## Mg₂CrCo₃S₈ (space group R3̄m, no. 166)
BEEF-vdW results
remark: not the ground state
max. atomic spin moment ms: 2.816 Bohr magnetons